Simulation summary

Compound	Symmetry	Functional	Average linear CTE at 300 K (r2SCAN) [ppm/K]	r2SCAN average linear TEC in the range 300–1000 K [ppm/K]	r2SCAN Grüneisen parameter γ at 300 K	r2SCAN thermal pressure coefficient at 300 K [MPa/K]	observed
MnP-type palladium monosilicide	Pnma, no. 62	r²SCAN, quasi-harmonic to first order	10.2	10.9	1.89	4.83	linear thermal expansion coefficient 16 10⁻⁶/K
tetragonal BeAg2GeO4	I-4, no. 82	r²SCAN, quasi-harmonic to first order	8.4	10.1	1.20	3.15	-